{"compound": "[Ta(C3H2O4)(C3H3O4)(OH)3]⁻ in aqueous solution", "system": "distorted octahedral, singlet, ligand bound by 3 carboxyl O, protonated at carboxyl O; ligand, in any protonation state: malonate", "method": "ωB97M-V/SMD//B3LYP-D4 with no outer waters", "HOMO energy [eV]": -10.260, "LUMO energy (may be a diffuse state) [eV]": 0.683, "continuum solvation energy [kJ/mol]": -259.0, "dipole moment (about the center of mass) [D]": 7.07}